the gas-phase ion-pair formation e⁻ + SbO(OH) → Sb(OH)⁺ + O⁻ + e⁻
functional: CCSD(T)//ωB97X-D3(BJ)
remark: not checked against measurements
thermochemical threshold energy at 0 K: 11.45 eV

gas-phase dissociative electron attachment e⁻ + AlH2(NHtBu) → AlH(NHtBu)⁻ + H
functional: ωB97M-V//ωB97X-D3(BJ)
remark: not checked against measurements
thermochemical threshold energy at 0 K: 2.61 eV

gas-phase DI channel e⁻ + SiH2F → 2e⁻ + SiHF⁺ + H
functional: PBE0-D3(BJ)//ωB97X-D3(BJ)
remark: not checked against measurements
thermochemical threshold energy at 0 K: 11.88 eV

gas-phase ion-pair formation e⁻ + SiEt(NMe2)2 → SiEt(NMe2)⁺ + NMe2⁻ + e⁻
functional: r2SCAN-D4//ωB97X-D3(BJ)
remark: not checked against measurements
thermochemical threshold energy at 0 K: 9.08 eV